Simulation summary

compound & space group & system & theory & ionization potential [eV] \\
\hline
As2 Ga3 Sb1 (11-20) & P3m1 & 6.3-Å-thick slab & PBE & 4.9 \\
cristobalite-type GeO$_2$ (001) & P4$_1$2$_1$2 & 11.0-Å-thick slab & HSE03 & 9.2 \\
brucite MgH$_2$O$_2$ & - & free-standing 2D crystal, 1 layer thick & PBE+D3 & 4.6 \\
In5 P4 Sb1 (11-20) & R3m & 8.5-Å-thick slab & PBEsol & 5.0 \\